Computed values

ωB97M-V/C-PCM//B3LYP-D4 run on the aqueous oxidation of the Si-H bond of Si(SiH3)(OH)2-H (a cluster model of silicon) by HO2⁻, 3 further explicit waters, etchant at 1 mol/L, multistep oxidation (remark: this method missed its lab check) finished: Gibbs free energy barrier at 25 °C (largest rise from the reactants or any preceding minimum) = 59.1 kJ mol⁻¹, decadic logarithm of the Eyring–Polanyi rate per bond in s⁻¹ at 25 °C with etchant at 1 mol dm⁻³ = 2.4
ωB97M-V/SMD//B3LYP-D4 run on F⁻ attack on a ZrF3-OZr(OH)3 cluster representing ZrO2 with Zr–O bond rupture in aqueous medium, 1 M etchant, 3 more waters treated explicitly, bond from the metal to the incoming group forms first (remark: this method missed its lab check; the metal has fewer neighbors than in many solids, so may react far more easily than its film; the metal may hold too few waters; ωB97M-V's barriers on metals are below measured ones; forms with a further bridge, which can be much lower, were left out) finished: Gibbs free energy barrier at 25 °C (largest rise from the reactants or any preceding minimum) = 69.2 kJ mol⁻¹, decadic logarithm of the Eyring–Polanyi rate per bond in s⁻¹ at 25 °C with etchant at 1 mol dm⁻³ = 0.7